{"compound": "V5RuGe2", "space_group": "P-4m2", "system": "-2.4% strain along [100], no Poisson relaxation", "method": "r²SCAN+SOC", "density of states within about 0.2 eV of the Fermi level [states/eV per atom]": 0.508, "energy relative to the unstrained cell [meV/atom]": 9.815, "uniaxial stress, positive in tension [GPa]": -10.31}
{"compound": "LaLu5IrS2", "space_group": "Amm2", "method": "r²SCAN+SOC", "density of states within about 0.2 eV of the Fermi level [states/eV per atom]": 0.810}
{"compound": "Fe4Ni2AlGa", "space_group": "P-4m2", "method": "r²SCAN-L", "density of states within about 0.2 eV of the Fermi level [states/eV per atom]": 0.429, "spin polarisation near the Fermi level [%]": 3.72, "largest spin moment on one atom [μB]": 2.699}
{"compound": "HgBiSb", "space_group": "C2/m", "method": "M11-L", "density of states within about 0.2 eV of the Fermi level [states/eV per atom]": 0.178}
{"compound": "B2 PdIn", "system": "+3% (111) biaxial strain", "method": "WC", "density of states within about 0.2 eV of the Fermi level [states/eV per atom]": 0.380}
{"compound": "NiAl3", "space_group": "Pmmm", "method": "r²SCAN+rVV10", "density of states within about 0.2 eV of the Fermi level [states/eV per atom]": 0.387, "mean Fermi velocity [10⁵ m/s]": 7.529}
{"compound": "Y3Co2Zn4", "space_group": "P-6", "method": "DFT-r2SCAN", "density of states within about 0.2 eV of the Fermi level [states/eV per atom]": 0.758}
{"compound": "Fe2Ir4Pt3", "space_group": "C2/m", "system": "constrained to the Fe2Ir4Ni3 lattice", "method": "DFT-r2SCAN", "density of states within about 0.2 eV of the Fermi level [states/eV per atom]": 0.836, "spin polarisation near the Fermi level [%]": 4.42, "largest spin moment on one atom [μB]": 2.809}
{"compound": "RuAgCo", "space_group": "Pmm2", "method": "DFT-PBEsol", "density of states within about 0.2 eV of the Fermi level [states/eV per atom]": 1.310, "spin polarisation near the Fermi level [%]": -48.91, "largest spin moment on one atom [μB]": 1.765}
{"compound": "1T-TiSe2", "system": "+1.5% strain along [11-20], no Poisson relaxation", "method": "rev-vdW-DF2", "density of states within about 0.2 eV of the Fermi level [states/eV per atom]": 0.333, "mean Fermi velocity [10⁵ m/s]": 3.572, "energy relative to the unstrained cell [meV/atom]": 1.400, "uniaxial stress, positive in tension [GPa]": 1.643}
{"compound": "LaNiRuGe2", "space_group": "P4/nmm", "method": "DFT-r2SCAN", "density of states within about 0.2 eV of the Fermi level [states/eV per atom]": 0.520}
{"compound": "La2AsBi", "space_group": "P4/mmm", "system": "constrained to the Y2AsBi lattice", "method": "DFT (LDA)", "density of states within about 0.2 eV of the Fermi level [states/eV per atom]": 0.142}